Computed values

crystal  space group  theory  band center of the strongest IR absorption [cm⁻¹]  integrated IR intensity (strongest peak) [km/mol]  total intensity of the IR-active modes [km/mol]  frequency of the highest polar LO mode [cm⁻¹]
SrGeS2  Pm  DFT (r2SCAN)  125  933  1834  380
GaVO3  #194  r2SCAN+U and HSE06  427  2027  3902  761
Gd5Mo2O12  #1  r2SCAN+U and HSE06  284  2737  18026  768
BaWTeO5F2  #14  DFT (r2SCAN)  605  1224  7913  939
La5GaSe8  #82  r2SCAN+rVV10 and r2SCAN  127  1174  4729  208
Ca2ZnF6  #14  DFT (r2SCAN)  346  438  2240  502
CaPdF4  I4/mcm  DFT (r2SCAN)  310  388  1502  567
Cs3SbO3  #198  r2SCAN+rVV10 and r2SCAN  599  1177  2511  672